Q: What does BEEF-vdW on rev-vdW-DF2 geometries give for an ordered monolayer of the amine C6H7N (R-NH2 → RNH2*, R = phenyl) on bare CoSi2(111), ending in a Si-Co-Si trilayer (3.28 molecules per nm², 2 per cell) (remark: this kind of calculation missed its lab check; such changes were mostly too negative; not every molecule is bonded to the surface)?
A: The change in work function after coating (Δφ) is -1.60 eV.

Q: What does rev-vdW-DF2 give for an ordered monolayer of C6H6O (R-OH → RO* + H*, R = phenyl, H* on a surface anion) on bare β-Ga$_{2}$O$_{3}$(010) (2.91 × 10¹⁴ molecules/cm², 2 per cell) (remark: this kind of calculation missed its lab check; such changes were mostly too negative)?
A: The work function shift ΔΦ on coating (vacuum-level step, excluding band bending) is -1.00 eV.

Task: estimate the BEEF-vdW on rev-vdW-DF2 geometries result for an ordered monolayer of the phosphonic acid C12H27O3P (R-PO(OH)2 → RPO3H* + ½ H2, R = dodecyl) on bare θ-TaN(0001), ending in Ta (3.36 × 10¹⁴ molecules/cm², 1 per cell) (remark: this kind of calculation missed its lab check; such changes were mostly too negative; a packing that reacted further is lower, so the layer may not last).
Answer: change in work function after coating (Δφ) -2.93 eV

Q: What does r²SCAN+rVV10 on rev-vdW-DF2 geometries give for an ordered monolayer of the phosphonic acid C10H6F17O3P (R-PO(OH)2 → RPO3H* + H*, R = 1H,1H,2H,2H-perfluorodecyl, H* on a surface anion) on clean α-Al$_{2}$O$_{3}$(1$\bar{1}$02) surface (3.08 × 10¹⁴ molecules/cm², 3 per cell) (remark: this kind of calculation missed its lab check; such changes were mostly too negative; protons moved, so the layer isn't quite the equation's product)?
A: The work function shift ΔΦ on coating (vacuum-level step, excluding band bending) is 0.77 eV.

Q: What does BEEF-vdW on rev-vdW-DF2 geometries give for an ordered monolayer of the carboxylic acid C7H6O2 (R-COOH → RCOO* + ½ H2, R = phenyl) on bare Cu(110) (3.19 molecules per nm², 2 per cell) (remark: this kind of calculation missed its lab check; such changes were mostly too negative; a thicker slab binds a little more weakly)?
A: The change in work function after coating (Δφ) is -0.41 eV.

Q: What does r²SCAN+rVV10 on rev-vdW-DF2 geometries give for an ordered monolayer of the phosphonic acid C8H19O3P (R-PO(OH)2 → RPO3H* + H*, R = octyl, H* on a surface anion) on bare rutile GeO2(110) (2.8 molecules per nm², 1 per cell) (remark: this kind of calculation missed its lab check; sensitive to the slab's thickness; such changes were mostly too negative)?
A: The work function shift ΔΦ on coating (vacuum-level step, excluding band bending) is -2.43 eV.

Q: What does optB88-vdW on rev-vdW-DF2 geometries give for an ordered monolayer of the thiol C6H6S (R-SH → RS* + ½ H2, R = phenyl) on adsorbate-free Re(0001) surface (4.36 × 10¹⁴ molecules/cm², 2 per cell) (remark: this kind of calculation missed its lab check; such changes were mostly too negative; noisy by about 0.05 eV)?
A: The change in work function after coating (Δφ) is -1.65 eV.

Q: What does BEEF-vdW on rev-vdW-DF2 geometries give for an ordered monolayer of the phosphonic acid C6H7O3P (R-PO(OH)2 → RPO3H* + H*, R = phenyl, H* on a surface anion) on bare tetragonal SrTiO3(001), SrO-ended (4.95 × 10¹⁴ molecules/cm², 3 per cell) (remark: this kind of calculation missed its lab check; such changes were mostly too negative)?
A: The work function shift ΔΦ on coating (vacuum-level step, excluding band bending) is 1.68 eV.

Task: estimate the rev-vdW-DF2 result for an ordered monolayer of the thiol C12H10S (R-SH → RS* + H*, R = biphenyl-4-yl, H* on a surface anion) on clean rutile SnO$_{2}$(110) (4.66 × 10¹⁴ molecules/cm², 2 per cell) (remark: this kind of calculation missed its lab check; sensitive to the slab's thickness; such changes were mostly too negative; may be far off, as the layer closes the slab's gap).
Answer: work function shift ΔΦ on coating (vacuum-level step, excluding band bending) -2.37 eV

Q: What does optB88-vdW on rev-vdW-DF2 geometries give for an ordered monolayer of the alcohol C18H38O (R-OH → RO* + ½ H2, R = octadecyl) on bare Co(0001) (4.76 molecules per nm², 1 per cell) (remark: this kind of calculation missed its lab check; such changes were mostly too negative; noisy by about 0.05 eV)?
A: The change in work function after coating (Δφ) is -2.06 eV.

Task: estimate the r²SCAN+rVV10 on rev-vdW-DF2 geometries result for an ordered monolayer of the phosphonic acid C18H39O3P (R-PO(OH)2 → RPO3* + H2, R = octadecyl) on bare Ag(111) (3.47 molecules per nm², 1 per cell) (remark: this kind of calculation missed its lab check; such changes were mostly too negative).
Answer: change in work function after coating (Δφ) 0.26 eV

Q: What does rev-vdW-DF2 give for an ordered monolayer of the phosphonic acid C8H19O3P (R-PO(OH)2 → RPO3H* + H*, R = octyl, H* on a surface anion) on adsorbate-free GaN(10$\bar{1}$0) (2.43 × 10¹⁴ molecules/cm², 2 per cell) (remark: this kind of calculation missed its lab check; such changes were mostly too negative; protons moved, so the layer isn't quite the equation's product)?
A: The work function shift ΔΦ on coating (vacuum-level step, excluding band bending) is 0.72 eV.

Task: estimate the optB88-vdW on rev-vdW-DF2 geometries result for an ordered monolayer of the alcohol C4H10O (R-OH → RO* + H*, R = butyl, H* on a surface anion) on adsorbate-free RuO$_{2}$(110) (5.1 × 10¹⁴ molecules/cm², 2 per cell) (remark: this kind of calculation missed its lab check; r2SCAN+rVV10's magnetism here may be an artefact; such changes were mostly too negative; noisy by about 0.05 eV; protons moved, so the layer isn't quite the equation's product; without spin, though the layer may be magnetic).
Answer: change in work function after coating (Δφ) -1.38 eV

Q: What does optB88-vdW on rev-vdW-DF2 geometries give for an ordered monolayer of the sulfonic acid C18H38O3S (R-SO3H → RSO3* + ½ H2, R = octadecyl) on adsorbate-free TiN(100) (4.48 × 10¹⁴ molecules/cm², 2 per cell) (remark: this kind of calculation missed its lab check; such changes were mostly too negative; noisy by about 0.05 eV)?
A: The change in work function after coating (Δφ) is 0.75 eV.

Task: estimate the r²SCAN+rVV10 on rev-vdW-DF2 geometries result for an ordered monolayer of the phosphonic acid C4H11O3P (R-PO(OH)2 → RPO3H* + ½ H2, R = butyl) on adsorbate-free TiC(100) (3.06 × 10¹⁴ molecules/cm², 2 per cell) (remark: this kind of calculation missed its lab check; such changes were mostly too negative).
Answer: change in work function after coating (Δφ) -0.10 eV

Q: What does rev-vdW-DF2 give for an ordered monolayer of the aminosilane C14H16F17NSi (O-H* + R-SiMe2(NMe2) → O-SiMe2R* + HNMe2, R = 1H,1H,2H,2H-perfluorodecyl) on Si(111), with one OH on each top Si atom (2.61 × 10¹⁴ molecules/cm², 1 per cell) (remark: this kind of calculation missed its lab check; such changes were mostly too negative)?
A: The work function shift ΔΦ on coating (vacuum-level step, excluding band bending) is 0.85 eV.